Calculated properties

AFQMC on cohesion (with the RPA's size correction) gives Na3OCl (space group Pm-3m) an atomisation energy per atom calculated with AFQMC of 3.17 eV atom⁻¹ and a relative correlation contribution to the cohesive energy of 36 %.

r2SCAN+U gives F5FeMn (space group Ima2) a ΔH_f of -2.73 eV atom⁻¹.

HSE06 predicts that Li2PbS4Si (space group I-42m) has a ΔH_f of -1.03 eV atom⁻¹.

r2SCAN gives CoCrO6Pr2 (space group P21/c) a bulk modulus K of 183 GPa.

PBE predicts that C14 Laves phase Mo2Ni3Si has a V/N of 12.3 Å³/atom.

PBE predicts that F2Fe2O4Si (space group C2) has a max. atomic moment of 3.48 μB, a saturation magnetisation μ_0M_s of 0.00 T and an energy of the lowest non-ferromagnetic order relative to the ferromagnetic state of -130 meV per magnetic atom.

r2SCAN+rVV10 predicts that As2O6S (space group P21212) has a magnetization M of 0.00 Bohr magnetons per atom.

r2SCAN+U gives Ac2Al2BrO7V (space group P4bm) a V/N of 15.4 Å³/atom.